[HSE06@PBE] ordered WS₀.₅Se₁.₅ (P2₁/m): theoretical bandgap = 1.37 eV
[PW91] ordered MoSe₁.₇₅S₀.₂₅, two-dimensional (2D) nanosheet (remark: doubtful): ionization potential = 5.33 eV
[PBEsol] WNbO₄ (Cmmm), -1% [010] uniaxial strain: lattice constant a = 6.964 Å, lattice constant b = 6.959 Å, c = 2.775 Å, density = 8.415 g/cm^3, mean nearest-neighbour distance = 1.980 Å, shortest O–neighbor distance in the first coordination shell = 1.954 Å
[r²SCAN] ordered Sc₀.₇₅Ga₀.₂₅N (Pmmm): theoretical minimum direct energy gap = 0.899 eV